Calculated properties

r2SCAN meta-GGA predicts that an O atom (bonded to 1 In, 2 Ga and 1 Zn at 1.86 to 2.49 Å) in a-In–Ga–Zn–O with cation ratio In:Ga:Zn = 2:3:1 (defect-free, melt-quenched sample 1) (remark: such values missed their lab check; a learned potential made the glass) has a quadrupole coupling C_Q of ¹⁷O of 3.12 MHz and a field-gradient asymmetry η of 0.87.
HSE06 on r2SCAN geometries gives an O atom (bonded to 2 In and 1 Ga at 1.81 to 2.23 Å) in a-In–Ga–Zn–O with cation ratio In:Ga:Zn = 5:1:6 (defect-free, melt-quenched sample 2) (remark: such values missed their lab check; a learned potential made the glass) a quadrupole coupling C_Q of ¹⁷O of 4.77 MHz.
HSE06 on r2SCAN geometries gives an O atom (bonded to 2 In and 2 Zn; 2.99 Å from the defect) at an O vacancy (charge +2; the missing O was bonded to 2 In and 2 Zn; nearest metals Zn at 2.3 Å, In at 2.6 Å, Zn at 2.8 Å, In at 2.8 Å and Ga at 3.1 Å) in amorphous In-Ga-Zn oxide (In:Ga:Zn = 5:1:3) (remark: such values missed their lab check; a learned potential made the glass; includes a lasting rearrangement of the glass; the sign means little, as η is near 1) a quadrupole coupling C_Q of ¹⁷O of -2.16 MHz.
r2SCAN meta-GGA gives an O atom (bonded to 3 In and 1 Zn; 1.74 Å from the defect) at interstitial H (charge -1; as a hydroxyl; nearest metals Zn at 2.4 Å, Zn at 2.5 Å, In at 2.6 Å, In at 2.6 Å and In at 2.8 Å) in amorphous ternary oxide containing indium and zinc in a mole ratio of 1 to 2 (remark: such values missed their lab check; a learned potential made the glass; it may ionize in a larger cell; metals trap two of the electrons, and in HSE06 such forms are almost never as stable as charge +1; includes a lasting rearrangement of the glass) a quadrupole coupling C_Q of ¹⁷O of 2.75 MHz and a field-gradient asymmetry η of 0.12.
LAK on r2SCAN geometries gives an O atom (bonded to 1 In, 1 Ga and 1 Zn; 2.74 Å from the defect) at an O vacancy holding one H (charge +1; as H on metal; the missing O was bonded to 2 In and 2 Zn; nearest metals In at 1.9 Å, In at 2.4 Å, Zn at 2.8 Å, Zn at 2.8 Å and Zn at 3.0 Å) in amorphous InGaZnO4 quenched at 270 K/ps (remark: such values missed their lab check; a learned potential made the glass) a quadrupole coupling C_Q of ¹⁷O of 5.61 MHz.
r2SCAN meta-GGA predicts that an O atom (bonded to 1 In, 1 Ga and 1 Zn at 1.84 to 2.14 Å) in a-In–Ga–Zn–O with cation ratio In:Ga:Zn = 2:1:3 (defect-free, melt-quenched sample 1) (remark: such values missed their lab check; a learned potential made the glass) has a quadrupole coupling C_Q of ¹⁷O of 4.73 MHz and a field-gradient asymmetry η of 0.80.
r2SCAN meta-GGA predicts that an O atom (bonded to 2 Ga and 1 Zn; 2.91 Å from the defect) at an O vacancy holding one H (charge -1; as H on metal; the missing O was bonded to 1 Ga and 3 Zn; nearest metals Zn at 1.7 Å, Zn at 1.8 Å, Zn at 2.3 Å, Ga at 2.8 Å and In at 3.5 Å) in amorphous In-Ga-Zn oxide (In:Ga:Zn = 1:2:1) (remark: such values missed their lab check; a learned potential made the glass; metals trap two of the electrons, and in HSE06 such forms are almost never as stable as charge +1) has a quadrupole coupling C_Q of ¹⁷O of 5.18 MHz and a field-gradient asymmetry η of 0.51.
HSE06 on r2SCAN geometries predicts that an O atom (bonded to 1 In, 1 Ga and 1 Zn; 3.58 Å from the defect) at an O vacancy holding two H (charge +2; as one H on metal and a hydroxyl; the missing O was bonded to 2 In and 2 Zn; nearest metals In at 2.2 Å, In at 2.6 Å, Zn at 2.7 Å, Zn at 3.0 Å and In at 3.8 Å) in amorphous In-Ga-Zn oxide (In:Ga:Zn = 2:1:2) (remark: such values missed their lab check; a learned potential made the glass; the structure isn't a minimum in HSE06) has a quadrupole coupling C_Q of ¹⁷O of 5.02 MHz.
LAK on r2SCAN geometries gives an O atom (bonded to 2 In and 2 Zn at 2.00 to 2.21 Å) in a-In–Ga–Zn–O with cation ratio In:Ga:Zn = 3:1:1 (defect-free, melt-quenched sample 4) (remark: such values missed their lab check; a learned potential made the glass) a quadrupole coupling C_Q of ¹⁷O of 2.30 MHz.
HSE06 on r2SCAN geometries gives an O atom (bonded to 1 In, 1 Ga and 1 Zn; 2.50 Å from the defect) at interstitial H (charge -1; as H on metal; nearest metals In at 1.8 Å, Zn at 2.0 Å, In at 2.8 Å, Ga at 2.9 Å and Zn at 3.2 Å) in a-In–Ga–Zn–O with cation ratio In:Ga:Zn = 1:3:2 (remark: such values missed their lab check; a learned potential made the glass; usually not the lowest form at this charge) a quadrupole coupling C_Q of ¹⁷O of 5.75 MHz.
HSE06 on r2SCAN geometries predicts that an O atom (bonded to 3 In at 2.06 to 2.25 Å) in a-In–Ga–Zn–O with cation ratio In:Ga:Zn = 4:2:3 (defect-free, melt-quenched sample 5) (remark: such values missed their lab check; a learned potential made the glass) has a quadrupole coupling C_Q of ¹⁷O of -3.42 MHz.
HSE06 on r2SCAN geometries gives an O atom (bonded to 1 In and 3 Zn; 2.95 Å from the defect) at an O vacancy (charge +2; the missing O was bonded to 2 In and 2 Zn; nearest metals Zn at 2.4 Å, In at 2.4 Å, In at 2.4 Å, Zn at 2.9 Å and Zn at 3.4 Å) in amorphous In-Ga-Zn oxide (In:Ga:Zn = 1:1:4) (remark: such values missed their lab check; a learned potential made the glass) a quadrupole coupling C_Q of ¹⁷O of 2.31 MHz.
r2SCAN meta-GGA predicts that an O atom (bonded to 1 In, 1 Ga and 2 Zn at 1.98 to 2.21 Å) in a-In–Ga–Zn–O with cation ratio In:Ga:Zn = 1:1:2 (defect-free, melt-quenched sample 2) (remark: such values missed their lab check; a learned potential made the glass) has a quadrupole coupling C_Q of ¹⁷O of 1.69 MHz and a field-gradient asymmetry η of 0.85.
r2SCAN with semicore states predicts that an O atom (bonded to 3 Ga at 1.81 to 1.91 Å) in amorphous Ga2O3 (defect-free, melt-quenched sample 3) (remark: such values missed their lab check; a learned potential made the glass) has a quadrupole coupling C_Q of ¹⁷O of 5.97 MHz.
r2SCAN meta-GGA predicts that an O atom (bonded to 1 In and 2 Ga; 2.67 Å from the defect) at interstitial H (charge -1; as H on metal; nearest metals Ga at 1.6 Å, In at 1.9 Å, Ga at 2.7 Å, In at 2.9 Å and Ga at 3.0 Å) in amorphous In-Ga oxide (In:Ga = 1:1) (remark: such values missed their lab check; a learned potential made the glass; usually not the lowest form at this charge) has a quadrupole coupling C_Q of ¹⁷O of 4.58 MHz and a field-gradient asymmetry η of 0.88.
LAK on r2SCAN geometries predicts that an O atom (bonded to 4 In; 2.58 Å from the defect) at interstitial H (charge -1; as a hydroxyl; nearest metals In at 2.5 Å, In at 2.7 Å, In at 2.7 Å, In at 2.7 Å and In at 2.8 Å) in amorphous ternary oxide containing indium and gallium in a mole ratio of 3 to 1 (remark: such values missed their lab check; a learned potential made the glass; it may ionize in a larger cell; metals trap two of the electrons, and in HSE06 such forms are almost never as stable as charge +1) has a quadrupole coupling C_Q of ¹⁷O of 2.89 MHz.